DFT results

Q: What does GGA-PBEsol give for Ba2TiNbO6 (P4/mmm) (+1.12% shear strain between [100] and [001])?
A: The density of states N(E) averaged over approximately EF ± 0.2 eV is 0.205 states/eV per atom, the strain-induced change in total energy is 0.522 meV/atom and the shear component of the stress tensor is 1.142 GPa.